Q: What does HISS give for one F atom replacing one O atom in a-InGaZnO₄ (at an O site originally bonded to Ga at 1.84 Å, Zn at 1.96 Å, In at 2.19 Å) (remark: a learned potential made the glass; not checked against measurements; one site in one model)?
A: The Fermi level, counted upwards from the conduction band minimum, at which the ion takes two electrons and parts into a neutral O vacancy and a distant ion (charge +1) is 0.54 eV.